compound & symmetry & system & method & remark & result \\
\hline
Mg0.125Ge0.875Se & Immm & configurationally random alloy & r2SCAN+rVV10 & The cell didn't keep the structure that is given, since the atoms of one kind of site moved 0.17 Å together, so its values are those of a distorted form; The semilocal gap was 0.09 eV narrower at other k-points than at the end members' valleys, so the gap is too wide by about that & heat of formation -0.33 eV per atom \\
InGaN2 & Pmc21 & N on In's site, in equilibrium with the phases into which the crystal would decompose & r2SCAN with HSE06 band edges & - & formation energy in the +2 charge state with the Fermi level at the valence band maximum 4.52 eV; formation energy in the +1 charge state with the Fermi level at the valence band maximum 5.59 eV; formation energy in the 0 charge state with the Fermi level at the valence band maximum 6.17 eV; formation energy in the -1 charge state with the Fermi level at the valence band maximum 7.95 eV \\
Sc3GaO6 & R-3 & Ga-site Mg, site 3b at 0 0 0.5 & r2SCAN with HSE06 band edges & further charges may be stable & emission FWHM at 300 K for electron capture in charge state 0 0.65 eV \\
MnS2 & R-3m & - & r2SCAN+rVV10 & - & χ (monolayer) 5.44 eV; monolayer total magnetic moment 3 μB per formula unit; out-of-plane distance between a layer's outermost nuclei 2.62 Å; layer strain upon isolation from the bulk -0.2 %; layer-to-layer distance in the crystal 5.68 Å; shortest interatomic distance between layers 3.59 Å \\
Zr3SnO8 & I-42m & (112) surface, ending in 2 O over O, from the bulk band edges & HSE06 & - & E_vac − E_VBM 8.00 eV \\
2H-tungsten diselenide & P6_3/mmc & W-site In & HSE06 & further charges may be stable & ZPL position for electron capture by a center of charge 0 0.87 eV; relaxation energy E_rel (electron capture, initial charge 0) 0.10 eV; ⟨ħω⟩ (e⁻ capture, initial q = 0) 18 meV; lower bound on the electron–phonon coupling strength (Huang–Rhys S) for electron capture at defect charge 0 5.4; classical barrier for nonradiative electron capture in the 0 charge state 1.55 eV; photoluminescence peak energy for radiative recombination of a conduction-band electron with the defect in charge state 0 0.77 eV \\
L12 TiPt3 & - & single palladium impurity atom & r²SCAN & it replaces Ti; with a chemical potential of -3.2 eV for the replaced atom & E_sol relative to the pure solute element -0.74 eV \\
TiNiP(210) surface & Pnma & P-terminated, with Ti beneath & r²SCAN & - & P surface-atom displacement along the outward normal, referenced to the slab center 0.01 Å \\
monoclinic zirconium dioxide & P2_1/c & Zr-site Ti paired with a Zr monovacancy & r²SCAN & some electrons of Ti_Zr–v_Zr(-5) may be the host's own; Ti_Zr–v_Zr(-5) may not be converged; Ti_Zr–v_Zr can rearrange into a lower defect; v_Zr can rearrange into a lower defect & pairing energy (energy cost of separating the pair) for (Ti_Zr-V_Zr)′′′′′ from Ti_Zr′ + V_Zr′′′′ -0.44 eV \\
BaGeOF4 & Pbcm & Ba-site K, in the growth that favours it most & r2SCAN with HSE06 band edges & further charges may be stable & formation energy in the 0 charge state with the Fermi level at the valence band maximum 1.51 eV; formation energy in the -1 charge state with the Fermi level at the valence band maximum 3.24 eV \\
YScAl2(001) surface & P4/mmm & Y-terminated, with Al beneath & r²SCAN & - & work function φ 3.50 eV \\
CaCd2P2(0001) surface & P-3m1 & Cd-terminated, with P beneath & r²SCAN & - & mean in-plane tensile surface stress 0.5 N/m \\